Relaxed structures from a DFT study of interstitial Cu at the P core of the 90° Shockley partial in InP (F-43m)

They can include metastable forms and reference structures, such as a clean host or a free molecule. Learned potentials proposed many of the starting structures, and made any amorphous part.

The defect in the dipole's cell (CuIn288P288, charge +1, net moment 2 μB), relaxed in r2SCAN:
577
Lattice="20.4103 -20.5032 0.021 22.9027 20.5032 -0.0398 0 0 16.707" pbc="T T T"
P 16.288 -14.094 0.017
In 18.703 -13.242 0.015
P 11.422 -10.692 0.028
P 18.676 -10.681 0.009
In 21.088 -9.826 0.005
P 21.131 -7.266 0.003
In 30.641 -6.502 0.014
In 8.953 -6.407 0.018
P 30.659 -3.977 -0.004
P 37.69 -3.902 0.007
P 8.863 -3.842 0.016
In 3.973 -3 0.006
In 18.92 -2.989 -0.002
P 3.597 -0.449 0.031
P 19.315 -0.449 -0.002
In 8.183 0.437 0.042
P 36.887 2.942 0.002
P 22.065 2.982 -0.013
P 15.011 3.108 -0.01
In 39.297 3.847 -0.013
In 17.389 3.916 -0.004
P 31.895 6.33 0.027
P 24.599 6.408 -0.01
P 17.443 6.455 0.002
In 27.026 7.241 -0.005
In 34.317 7.221 0.006
In 19.839 7.29 -0.009
P 12.653 9.812 -0.021
P 19.843 9.838 -0.003
P 27.055 9.806 -0.008
In 15.043 10.668 0.025
In 22.24 10.693 -0.012
In 29.475 10.657 0.006
P 22.187 13.25 -0.014
P 29.443 13.225 -0.014
In 17.383 14.058 -0.005
In 24.591 14.095 -0.021
P 24.468 16.654 -0.034
In 19.641 17.507 -0.027
In 33.015 -3.068 0.142
In 31.894 3.738 0.075
P 14.994 13.213 0.071
P 32.565 -0.573 0.174
In 14.552 0.602 0.202
Cu 34.378 -0.412 1.336
In 12.049 0.636 1.431
P 12.745 -3.724 1.947
In 12.669 -6.317 2.04
In 25.383 0.427 1.966
P 11.442 3.065 2.007
In 6.762 3.901 2.034
In 13.805 3.974 2.043
In 9.073 7.307 2.035
P 22.906 20.057 2.043
P 17.639 -17.513 2.105
In 20.044 -16.655 2.101
P 19.922 -14.101 2.098
P 27.099 -14.062 2.074
In 15.029 -13.283 2.108
In 22.321 -13.244 2.092
P 15.036 -10.698 2.099
P 22.283 -10.69 2.09
P 29.46 -10.663 2.075
In 31.874 -9.871 2.085
In 10.217 -9.796 2.117
In 17.461 -9.833 2.098
In 24.68 -9.827 2.088
P 17.511 -7.263 2.101
P 24.702 -7.277 2.087
P 31.858 -7.341 2.08
P 10.234 -7.203 2.103
In 19.938 -6.409 2.092
In 27.099 -6.428 2.081
P 27.182 -3.878 2.075
P 5.227 -3.839 2.106
P 20.085 -3.848 2.096
In 7.647 -2.968 2.136
In 22.514 -2.973 2.074
In 29.575 -3.043 2.081
In 36.577 -3.045 2.13
In 15.275 -2.947 2.065
P 29.858 -0.494 2.103
P 36.391 -0.53 2.075
P 15.85 -0.447 2.145
P 22.923 -0.433 2.051
In 4.778 0.431 2.121
In 18.238 0.431 2.119
In 40.898 0.44 2.051
P 4.409 2.974 2.077
P 18.498 2.983 2.084
P 25.711 2.975 2.054
In 35.567 3.665 2.112
In 28.18 3.784 2.056
In 20.9 3.854 2.079
P 35.516 6.282 2.084
P 21.003 6.409 2.08
P 28.249 6.361 2.072
P 13.851 6.497 2.079
In 30.684 7.207 2.117
In 16.257 7.292 2.088
In 23.407 7.273 2.078
P 16.247 9.833 2.103
P 23.436 9.832 2.078
P 30.708 9.795 2.091
In 18.642 10.679 2.086
In 25.848 10.681 2.076
P 18.588 13.226 2.085
P 25.813 13.245 2.071
In 20.974 14.093 2.076
In 28.227 14.098 2.075
P 20.848 16.647 2.063
In 23.235 17.505 2.054
In 34.214 -6.409 2.18
P 7.239 -0.416 2.225
P 33.034 2.857 2.232
P 34.165 -3.854 2.273
In 32.213 0.409 2.623
P 12.185 -0.405 3.848
P 30.647 -4.062 4.137
In 11.604 -2.912 4.095
In 28.707 0.429 4.122
P 14.913 2.984 4.12
P 7.926 3.123 4.15
In 24.506 3.846 4.142
In 10.312 3.977 4.1
P 10.272 6.503 4.122
P 24.451 16.638 4.147
P 21.244 -17.522 4.192
In 23.632 -16.653 4.185
P 16.299 -14.087 4.192
P 23.517 -14.104 4.181
In 18.713 -13.239 4.185
In 25.904 -13.242 4.173
P 11.423 -10.7 4.198
P 18.681 -10.682 4.183
P 25.86 -10.696 4.173
In 28.254 -9.857 4.164
In 13.833 -9.786 4.177
In 21.092 -9.83 4.179
P 21.129 -7.274 4.178
P 28.248 -7.323 4.166
P 13.859 -7.196 4.156
In 30.662 -6.579 4.169
In 16.309 -6.378 4.186
In 23.533 -6.408 4.173
In 9.026 -6.29 4.192
P 23.657 -3.855 4.17
P 37.734 -3.913 4.216
P 16.422 -3.812 4.194
P 9.056 -3.676 4.192
In 3.948 -3.011 4.185
In 18.89 -2.972 4.178
In 26.061 -2.995 4.163
P 3.574 -0.462 4.17
P 19.327 -0.437 4.235
P 26.337 -0.445 4.16
P 39.778 -0.428 4.165
In 1.163 0.433 4.163
In 14.642 0.425 4.202
In 21.764 0.435 4.164
In 37.363 0.474 4.155
P 29.347 2.933 4.191
P 22.08 2.983 4.16
P 36.908 2.992 4.198
In 17.315 3.843 4.162
In 39.328 3.86 4.156
P 31.881 6.335 4.236
P 17.407 6.4 4.174
P 24.614 6.41 4.157
In 34.315 7.211 4.167
In 12.672 7.315 4.167
In 19.808 7.256 4.167
In 27.037 7.261 4.15
P 12.651 9.845 4.169
P 19.828 9.81 4.17
P 27.078 9.833 4.158
In 15.051 10.668 4.187
In 22.226 10.675 4.166
In 29.501 10.703 4.168
P 15.015 13.208 4.213
P 22.178 13.232 4.163
P 29.505 13.289 4.156
In 17.406 14.049 4.189
In 24.579 14.081 4.158
In 19.669 17.521 4.162
In 8.279 0.617 4.321
In 31.859 3.751 4.314
In 32.934 -3.084 4.4
P 32.223 -0.619 5.109
In 10.971 0.632 5.797
P 30.152 -0.641 5.954
In 29.589 -3.137 6.217
P 36.191 -0.485 6.176
In 40.946 0.448 6.238
P 11.437 3.089 6.193
In 20.89 3.841 6.243
In 13.856 3.885 6.232
In 28.119 3.86 6.236
P 13.842 6.431 6.239
In 9.075 7.303 6.22
In 23.406 7.262 6.243
In 25.848 10.669 6.247
P 25.808 13.232 6.244
In 28.221 14.083 6.239
P 20.864 16.641 6.25
In 23.249 17.508 6.245
P 22.952 20.065 6.238
P 17.638 -17.511 6.293
In 20.045 -16.651 6.285
P 19.92 -14.097 6.279
P 27.099 -14.06 6.271
In 15.078 -13.226 6.279
In 22.322 -13.243 6.273
P 15.054 -10.657 6.265
P 22.284 -10.689 6.27
P 29.458 -10.663 6.255
In 31.863 -9.855 6.28
In 10.218 -9.795 6.282
In 17.479 -9.82 6.27
In 24.682 -9.827 6.261
P 17.522 -7.259 6.263
P 24.706 -7.277 6.261
P 31.853 -7.322 6.281
P 10.232 -7.203 6.28
In 34.243 -6.494 6.334
In 19.944 -6.408 6.265
In 27.109 -6.446 6.258
In 12.667 -6.322 6.264
P 5.217 -3.858 6.264
P 20.08 -3.852 6.261
P 27.188 -3.897 6.251
P 12.733 -3.726 6.262
In 7.633 -2.979 6.26
In 22.503 -2.982 6.259
In 36.53 -3.034 6.27
In 15.24 -2.923 6.3
P 7.078 -0.457 6.297
P 22.873 -0.439 6.274
In 4.678 0.437 6.263
In 18.086 0.438 6.301
In 25.269 0.467 6.264
P 4.406 2.985 6.253
P 18.476 2.979 6.252
P 25.673 3.003 6.252
In 35.668 3.846 6.299
In 6.766 3.903 6.268
P 20.999 6.401 6.253
P 28.226 6.417 6.257
P 35.565 6.405 6.266
In 16.239 7.274 6.26
In 30.663 7.251 6.295
P 16.24 9.82 6.272
P 23.435 9.823 6.251
P 30.7 9.827 6.266
In 18.642 10.653 6.263
P 18.602 13.199 6.267
In 20.983 14.086 6.255
P 34.197 -3.951 6.411
P 15.61 -0.378 6.407
P 33.243 2.94 6.408
In 33.878 0.459 6.766
P 10.544 -0.474 8.062
In 29.073 0.441 8.146
P 26.587 -0.428 8.245
In 37.377 0.389 8.233
P 25.882 -10.655 8.35
In 28.283 -9.809 8.343
P 28.306 -7.261 8.347
P 13.886 -7.232 8.335
In 23.542 -6.4 8.35
P 30.789 -3.87 8.339
P 16.464 -3.845 8.35
P 23.68 -3.841 8.343
In 11.283 -2.955 8.264
In 26.088 -2.96 8.326
P 39.781 -0.452 8.316
In 21.705 0.445 8.343
P 7.949 2.994 8.329
P 22.054 2.988 8.344
P 29.383 2.977 8.293
P 15.012 3.107 8.342
In 10.292 3.944 8.296
In 17.389 3.916 8.347
In 24.478 3.865 8.337
In 39.31 3.85 8.345
P 24.592 6.419 8.344
P 10.264 6.474 8.303
P 17.442 6.456 8.348
In 12.671 7.275 8.325
In 19.84 7.287 8.346
In 27.016 7.258 8.35
P 12.657 9.807 8.329
P 27.051 9.82 8.346
In 22.243 10.687 8.344
P 22.192 13.244 8.345
P 29.442 13.232 8.338
In 17.4 14.038 8.347
In 24.597 14.089 8.338
P 24.478 16.648 8.332
In 19.654 17.494 8.335
P 21.253 -17.523 8.372
In 23.638 -16.651 8.367
P 16.289 -14.093 8.372
P 23.528 -14.097 8.36
In 18.706 -13.239 8.368
In 25.907 -13.199 8.351
P 11.418 -10.679 8.38
P 18.678 -10.678 8.362
In 13.84 -9.809 8.359
In 21.09 -9.823 8.357
P 21.132 -7.264 8.356
In 8.953 -6.403 8.37
In 16.327 -6.403 8.355
In 30.71 -6.429 8.362
P 37.705 -3.92 8.356
P 8.864 -3.84 8.369
In 3.982 -3.002 8.366
In 18.91 -2.988 8.355
P 3.623 -0.45 8.399
P 19.294 -0.447 8.358
In 1.191 0.431 8.379
In 8.186 0.437 8.395
P 36.901 2.93 8.368
In 31.87 3.774 8.43
P 31.882 6.355 8.378
In 34.308 7.238 8.353
P 19.845 9.835 8.355
In 15.052 10.648 8.367
In 29.471 10.666 8.356
P 15.01 13.192 8.408
In 33.197 -3.083 8.58
In 14.554 0.6 8.556
P 33.947 -0.616 9.21
In 12.051 0.634 9.784
P 35.989 -0.622 10.141
P 12.744 -3.721 10.302
P 29.988 -0.5 10.287
In 25.354 0.444 10.338
P 27.097 -14.063 10.429
In 22.324 -13.238 10.445
P 22.289 -10.684 10.442
P 29.452 -10.67 10.429
In 31.866 -9.893 10.433
In 24.686 -9.82 10.439
P 31.847 -7.364 10.431
P 24.717 -7.268 10.435
In 19.937 -6.408 10.445
In 27.116 -6.419 10.428
In 12.669 -6.313 10.395
P 27.213 -3.864 10.41
P 20.082 -3.847 10.449
In 22.509 -2.971 10.427
In 29.612 -3.043 10.413
In 15.273 -2.945 10.422
P 22.907 -0.429 10.408
In 40.883 0.443 10.418
P 4.414 2.974 10.434
P 18.495 2.988 10.44
P 25.698 2.989 10.408
P 11.442 3.063 10.36
In 35.547 3.703 10.438
In 28.16 3.814 10.413
In 6.765 3.901 10.389
In 20.897 3.857 10.441
In 13.806 3.971 10.396
P 35.511 6.305 10.428
P 21.001 6.412 10.44
P 28.24 6.384 10.427
P 13.852 6.494 10.431
In 9.071 7.301 10.387
In 16.26 7.285 10.44
In 23.406 7.274 10.439
P 23.437 9.832 10.437
P 30.704 9.812 10.443
In 18.642 10.676 10.444
In 25.849 10.681 10.437
P 18.587 13.226 10.45
P 25.816 13.243 10.431
In 20.977 14.086 10.434
In 28.23 14.097 10.433
P 20.85 16.642 10.427
In 23.237 17.504 10.414
P 22.892 20.056 10.403
P 17.65 -17.511 10.46
In 20.054 -16.649 10.457
P 19.924 -14.096 10.451
In 15.03 -13.276 10.459
P 15.036 -10.693 10.451
In 10.215 -9.787 10.472
In 17.462 -9.831 10.452
P 17.511 -7.262 10.455
P 10.234 -7.196 10.457
In 34.23 -6.542 10.548
P 5.233 -3.841 10.465
In 36.519 -3.134 10.457
In 7.652 -2.969 10.493
P 15.847 -0.446 10.504
In 4.796 0.433 10.486
In 18.233 0.436 10.484
In 30.674 7.229 10.47
P 16.249 9.825 10.454
P 7.253 -0.417 10.582
P 33.027 2.882 10.561
P 34.171 -4.012 10.698
In 32.298 0.415 10.874
P 12.183 -0.404 12.204
In 28.806 0.413 12.348
P 39.598 -0.438 12.432
In 37.107 0.415 12.411
P 21.247 -17.523 12.546
In 23.634 -16.652 12.54
P 16.283 -14.108 12.54
P 23.513 -14.105 12.535
In 18.7 -13.251 12.537
In 25.901 -13.244 12.527
P 18.677 -10.691 12.534
P 25.855 -10.699 12.527
In 28.248 -9.863 12.52
In 13.834 -9.782 12.531
In 21.089 -9.834 12.53
P 21.131 -7.276 12.527
P 28.24 -7.33 12.518
P 13.86 -7.192 12.51
In 30.656 -6.598 12.523
In 16.311 -6.377 12.541
In 23.537 -6.406 12.52
P 30.63 -4.083 12.481
P 23.668 -3.851 12.512
P 16.424 -3.81 12.55
P 9.059 -3.677 12.549
In 3.95 -3.013 12.541
In 18.893 -2.97 12.534
In 26.075 -2.988 12.497
In 11.605 -2.912 12.452
P 3.573 -0.464 12.522
P 26.414 -0.442 12.471
In 1.163 0.431 12.515
In 21.772 0.435 12.533
P 29.355 2.933 12.515
P 14.911 2.985 12.476
P 22.081 2.984 12.519
P 36.866 2.964 12.507
P 7.927 3.121 12.504
In 17.314 3.845 12.52
In 24.507 3.846 12.508
In 39.301 3.833 12.494
In 10.312 3.972 12.454
P 17.405 6.401 12.532
P 24.615 6.409 12.517
P 10.271 6.497 12.474
In 34.313 7.221 12.521
In 12.671 7.307 12.52
In 19.805 7.258 12.526
In 27.039 7.259 12.52
P 12.649 9.836 12.52
P 19.826 9.812 12.53
P 27.08 9.831 12.519
In 22.225 10.674 12.525
In 29.502 10.702 12.529
P 22.178 13.231 12.522
P 29.507 13.288 12.515
In 17.391 14.063 12.543
In 24.58 14.08 12.515
P 24.453 16.637 12.504
In 19.638 17.523 12.503
P 11.423 -10.692 12.55
In 9.027 -6.291 12.55
P 37.693 -3.885 12.574
P 19.332 -0.435 12.594
In 14.639 0.427 12.56
In 31.85 3.776 12.643
P 31.877 6.354 12.576
In 15.059 10.63 12.553
P 15.025 13.162 12.599
In 8.284 0.616 12.68
In 32.92 -3.126 12.754
P 32.221 -0.64 13.274
P 30.176 -0.661 14.213
In 10.971 0.632 14.155
In 40.852 0.435 14.519
P 11.437 3.089 14.549
P 22.887 20.066 14.55
P 17.616 -17.517 14.629
In 20.028 -16.662 14.63
P 19.909 -14.106 14.63
P 27.095 -14.066 14.624
In 22.311 -13.251 14.625
In 15.079 -13.226 14.631
P 15.056 -10.657 14.616
P 22.275 -10.695 14.622
P 29.45 -10.675 14.608
In 31.856 -9.869 14.63
In 10.22 -9.8 14.641
In 17.481 -9.82 14.622
In 24.672 -9.833 14.613
P 17.526 -7.259 14.615
P 24.694 -7.283 14.611
P 31.832 -7.34 14.64
P 10.233 -7.207 14.636
In 19.95 -6.407 14.616
In 27.095 -6.449 14.607
In 12.668 -6.323 14.619
P 5.217 -3.86 14.619
P 20.094 -3.851 14.611
P 27.168 -3.899 14.593
P 12.735 -3.727 14.617
In 29.574 -3.154 14.563
In 7.633 -2.981 14.615
In 22.52 -2.981 14.608
In 36.476 -3.026 14.648
P 36.142 -0.473 14.569
P 22.928 -0.442 14.618
In 4.676 0.434 14.615
In 25.351 0.441 14.609
P 4.405 2.982 14.607
P 18.477 2.979 14.609
P 25.69 2.988 14.603
In 20.891 3.841 14.602
In 28.141 3.823 14.592
In 35.654 3.844 14.631
In 6.765 3.898 14.622
In 13.855 3.887 14.588
P 13.841 6.432 14.596
P 20.999 6.401 14.609
P 28.238 6.389 14.612
P 35.569 6.405 14.612
In 9.072 7.294 14.572
In 16.239 7.271 14.623
In 23.407 7.26 14.603
P 16.24 9.815 14.647
P 23.436 9.821 14.608
P 30.703 9.817 14.623
In 18.636 10.665 14.617
In 25.849 10.666 14.606
P 18.589 13.215 14.622
P 25.809 13.23 14.6
In 20.972 14.095 14.605
In 28.222 14.081 14.596
P 20.845 16.652 14.589
In 23.231 17.514 14.586
In 34.223 -6.512 14.694
In 15.242 -2.923 14.656
P 7.076 -0.459 14.651
In 18.089 0.438 14.659
P 33.233 2.97 14.707
In 30.67 7.239 14.657
P 34.157 -3.979 14.772
P 15.611 -0.377 14.763
In 33.791 0.472 14.961
P 10.542 -0.476 16.419
In 29.227 0.384 16.516
In 11.283 -2.957 16.619
P 26.66 -0.443 16.602
P 39.792 -0.443 16.641
In 37.376 0.403 16.647
P 29.416 2.941 16.648
P 21.237 -17.53 16.716
In 23.625 -16.663 16.717
P 23.515 -14.11 16.711
In 25.894 -13.219 16.704
P 25.858 -10.679 16.703
In 13.842 -9.813 16.713
In 28.256 -9.846 16.696
P 28.246 -7.31 16.701
P 13.889 -7.235 16.688
In 16.33 -6.404 16.707
In 23.54 -6.402 16.704
P 16.471 -3.845 16.701
P 23.683 -3.844 16.697
In 26.092 -2.957 16.683
In 1.153 0.423 16.698
In 21.735 0.435 16.683
P 7.949 2.993 16.683
In 10.291 3.946 16.651
In 24.492 3.851 16.688
P 10.263 6.475 16.657
In 12.669 7.28 16.681
